compound  space group  system  theory  remark  result
La2GeI2  P-3m1  -  PBEsol+D3  doubtful: the gap is so narrow that the bands may be inverted  mean electron effective mass 0.24 electron masses
Ti3SiO8  Immm  -  GGA-PBEsol  -  volume 9.7 Å³ per atom
SrTe  P6<sub>3</sub>/mmc  -  SevenNet-l3i5 (machine-learned potential)  -  volume 38.8 Å³ per atom
Sr<sub>4</sub>Bi<sub>2</sub>O  P2<sub>1</sub>/m  H replacing O, 1 in 4  r2SCAN+D3(BJ)  -  net spin moment of the cell 0.926 μB; largest spin moment on one atom 0.034 μB
Nb<sub>4</sub>GeSe<sub>8</sub>  F-43m  (001) surface plane, 15.6 Å film  GGA-PBEsol  -  work function 4.72 eV
RuNi5Al6  Cmmm  (010) surface, 18.4 Å film  DFT-LDA  -  work function 4.83 eV
Nb<sub>3</sub>WC<sub>4</sub>  R-3m  (11-20) surface plane, 4.7 Å film  r²SCAN  -  density of states within about 0.2 eV of the Fermi level 0.538 states/eV per atom
YCuBC  P4/nmm  (100) surface, 8.9 Å film  HSE  -  theoretical band gap 0.00 eV